{"formula": "Ru3PtAl4", "sg": "R-3m", "case": "(11-20) surface, 6.3 Å film", "xc": "PBEsol", "density of electronic states g(E) within roughly 0.2 eV on either side of the Fermi level [states/eV per atom]": 0.809}
{"formula": "trigonal W2C", "sg": "No. 162", "xc": "r2SCAN", "density of electronic states g(E) within roughly 0.2 eV on either side of the Fermi level [states/eV per atom]": 0.548}
{"formula": "monoclinic HfNb5C4(100)", "sg": "No. 12", "case": "19.9 Å thick film", "xc": "HSEsol", "density of electronic states g(E) within roughly 0.2 eV on either side of the Fermi level [states/eV per atom]": 0.352}
{"formula": "tetragonal Ir4Rh4Ni(100)", "sg": "No. 139", "case": "8.0 Å thick film", "xc": "r2SCAN", "density of electronic states g(E) within roughly 0.2 eV on either side of the Fermi level [states/eV per atom]": 1.421}
{"formula": "tetragonal FeCoPt2(100)", "sg": "No. 139", "case": "5.7 Å thick film", "xc": "BEEF-vdW", "density of electronic states g(E) within roughly 0.2 eV on either side of the Fermi level [states/eV per atom]": 1.115, "spin polarization P close to the Fermi level [%]": -66.32, "maximum local spin moment [μB]": 3.184}
{"formula": "tetragonal ZrTaSi(100)", "sg": "No. 129", "case": "3.8 Å thick film", "xc": "LDA", "density of electronic states g(E) within roughly 0.2 eV on either side of the Fermi level [states/eV per atom]": 1.173}
{"formula": "HfTi2Al2", "sg": "P4/mbm", "case": "(100) surface, 3.7 Å film", "xc": "mBEEF", "density of electronic states g(E) within roughly 0.2 eV on either side of the Fermi level [states/eV per atom]": 1.274}
{"formula": "monoclinic Ba4Sr2Ca3(010)", "sg": "No. 12", "case": "4.7 Å thick film", "xc": "HISS", "remark": "doubtful", "density of electronic states g(E) within roughly 0.2 eV on either side of the Fermi level [states/eV per atom]": 1.360}